## monoclinic aluminum rhodium oxide Al3RhO6 (C2, no. 5)
r2SCAN+rVV10 results
calculated E_gap: 2.56 eV

## monoclinic lanthanum gallium germanide La2GaGe2 (C2/c, no. 15)
r²SCAN results
calculated E_gap: 0.00 eV

## CdMoO3(SeO3) (P21)
an optimally tuned hybrid with spin-orbit coupling results
calculated E_gap: 5.28 eV

## monoclinic rubidium cadmium zirconium fluoride RbCdZrF7 (P21/m, no. 11)
HSE06 results
calculated E_gap: 7.77 eV

## orthorhombic CuSe2Cl (I212121, no. 24)
HSE06 results
calculated E_gap: 1.34 eV
experimental value: CuSe2Cl (P21/c): optical gap 1.6 eV (single crystal, 298 K, spectral reflectance)

## berlinite-type BPO4
an optimally tuned hybrid results
calculated E_gap: 11.48 eV

## orthorhombic SiP2 (Cmm2, no. 35)
r2SCAN+rVV10 results
calculated E_gap: 0.00 eV
experimental value: SiP2 (phase not stated): band gap 2.0 eV

## orthorhombic ReIrGa6 intermetallic (Pmn21, no. 31)
HSE06 results
calculated E_gap: 1.09 eV

## Cs3AuC4 (I-4m2)
HSE06 results
calculated E_gap: 3.29 eV

## monoclinic ordered Ba0.5Sr0.5I2 (P2/m, no. 10)
DD-r2SCANH with spin-orbit coupling results
calculated E_gap: 5.69 eV

## chalcopyrite BeSiN2 (I-42d)
r2SCANh results
calculated E_gap: 4.93 eV

## triclinic TiBAsO6 (P1, no. 1)
DD-r2SCANH with spin-orbit coupling results
calculated E_gap: 7.25 eV